Formula	Space group	Case	Functional	Remark	Calculated band gap [eV]
Pb4SSe2Te	R3m	(11-20) surface, 10.8 Å film	HSE06	-	1.20
orthorhombic Mg$_2$Ir$_2$Al	Immm	(100) facet, 7.8 Å slab	HSE12s	-	0.00
hexagonal Y$_3$PtAl$_3$Si$_2$	P$\bar{6}$2m	(10$\bar{1}$0) facet, 11.8 Å slab	PBEsol	-	0.00
tetragonal CrFeCo$_2$	I$\bar{4}$m2	-	PBEsol	doubtful	0.00
orthorhombic SrAu$_2$SiSe$_4$	I222	-	HISS	-	1.88
PbAgBi	Cmc21	-	HSE06	-	0.00
Ni3Ag3Sn2	R-3m	(11-20) surface, 4.3 Å film	PBEsol	-	0.00
Ag2BiSbO2S2	Imma	-	r2SCAN+D3(BJ)	-	0.72
SbPS	P1	-	vdW-DF-cx	-	1.03
rhombohedral Sc$_4$Ag$_2$ZnGa	R$\bar{3}$m	(11$\bar{2}$0) facet, 9.5 Å slab	HSE06	-	0.00
LiH3S2	C2/m	-	HSEsol	-	5.03
Pt5Ni7	C2/m	(001) surface, 5.5 Å film	r2SCAN	-	0.00